compound; symmetry; system; functional; remark; surface energy [J/m²]
In3Al2P5; C2/m; (110) surface, 14.1 Å film; SOGGA; doubtful: it includes the strain energy of another functional's geometry; 0.92
Cu2InAlSe4; I-42m; (100) surface, 8.5 Å film; DFT (PBEsol); -; 0.72
(110) MgGa2 surface; I4/mmm; slab thickness = 10.7 Å; r²SCAN+SOC; -; 0.56
(100) LaTiSb2 surface; P4/nmm; slab thickness = 12.7 Å; PET-MAD-S 1.6 (machine-learned potential); -; 1.02
(010) MgCd2Zn2S5 surface; Cm; slab thickness = 7.9 Å; r²SCAN+D4; -; 0.61
(110) MgYAuCu surface; F-43m; slab thickness = 4.7 Å; r²SCAN+D3(BJ); -; 1.31
(001) BeTlBr3 surface; C2/m; slab thickness = 5.4 Å; r2SCAN meta-GGA; -; 0.05
(101) TiNi2Si3 surface; I4/mmm; slab thickness = 3.7 Å; optPBE-vdW; doubtful: it includes the strain energy of another functional's geometry; 1.90
(100) Mg2Rh3In surface; Cmmm; slab thickness = 11.0 Å; r²SCAN+D3(BJ); -; 2.10
TaGe2 (tantalum digermanide); P6_222; (11-20)-oriented surface, slab thickness = 4.1 Å; vdW-DF3-opt1; doubtful: it includes the strain energy of another functional's geometry; 1.59
(001) MgCdO2 surface; Pmmn; slab thickness = 12.8 Å; DFT (PBEsol); -; 1.24
Cr2WMoN4; P-6m2; (11-20) surface, 5.6 Å film; SevenNet-0 (machine-learned potential); -; 1.22
AlB2-type ZrB2; P6/mmm; (10-11) surface, 10.8 Å film; r²SCAN+SOC; -; 2.95
Ag2CdI4; I-42m; (101) surface, 17.0 Å film; r²SCAN+SOC; doubtful: it includes the strain energy of another functional's geometry; 0.10
(100) Zn2AlNO2 surface; Cmc2_1; slab thickness = 14.2 Å; MACE-MPA-0 (machine-learned potential); -; 0.82
(100) CsRbCaCl4 surface; I4mm; slab thickness = 5.3 Å; GAM; doubtful: it includes the strain energy of another functional's geometry; 0.16
TiRuO3; P21/m; (010) surface, 11.0 Å film; HSE06 hybrid DFT; -; 1.53
SrCaSn; F-43m; (110) surface, 13.6 Å film; SCAN; doubtful: it includes the strain energy of another functional's geometry; 0.63
UCoAl; P-62m; (10-10) surface, 5.6 Å film; r2SCAN meta-GGA; doubtful: it includes the strain energy of another functional's geometry; 1.78
NbCoCuIn; F-43m; (110) surface, 4.3 Å film; DFT (PBEsol); -; 1.78
Ru3CoNiAl5; P4mm; (110) surface, 8.3 Å film; DFT-LDA; doubtful: it includes the strain energy of another functional's geometry; 2.48
RaAs2O6; P-31m; (10-11) surface, 10.4 Å film; HSE06 hybrid DFT; -; 0.50
(11-20) α-molybdenum diboride surface; -; slab thickness = 7.5 Å; optB86b-vdW; doubtful: it includes the strain energy of another functional's geometry; 2.65
(100) BaPt2Zn4 surface; P4_2/mnm; slab thickness = 7.9 Å; MACE-MPA-0 (machine-learned potential); -; 0.88
(100) YbCuAs2 surface; P4/nmm; slab thickness = 7.8 Å; PET-OMat-S (machine-learned potential); -; 1.06
(11-20) RbIrTe2 surface; R-3m; slab thickness = 8.2 Å; r2SCAN meta-GGA; -; 0.55
(100) Au5Ag2Al surface; Pbam; slab thickness = 11.2 Å; PET-OMAD-S (machine-learned potential); -; 1.15
Ta2WMo; P4/mmm; (110) surface, 6.8 Å film; r2SCAN meta-GGA; -; 3.05
MgGa12; Im-3; (001) surface, 11.6 Å film; DFT (PBEsol); -; 0.62
(100) PtPd3 surface; I4/mmm; slab thickness = 5.8 Å; mBEEF; doubtful: it includes the strain energy of another functional's geometry; 1.61
(100) CaZrV2O8 surface; I-4m2; slab thickness = 3.5 Å; DFT (PBEsol); -; 0.62
Ta4Mo; R-3m; (0001) surface, 14.1 Å film; r2SCAN meta-GGA; -; 3.48